Computed values

Al2N8Sn3Zn3 in No. 6, Pb dopant on a Sn site (site 1 of 3), 1 out of 6 by r2SCAN -> density of states within about 0.4 eV of the Fermi level 0.134 states/eV per atom
N2TaTi2V in No. 99 by SCAN+rVV10 -> density of states within about 0.4 eV of the Fermi level 0.486 states/eV per atom
Al3MoSc2 in No. 166, Nb dopant on a Sc site, 1 out of 16 by r2SCAN+D3(BJ)-ATM -> density of states within about 0.4 eV of the Fermi level 0.652 states/eV per atom
HfV4Zr in No. 216, neutral Hf-on-vanadium antisite, simulation box of 24 atoms by HSEsol -> density of states within about 0.4 eV of the Fermi level 1.380 states/eV per atom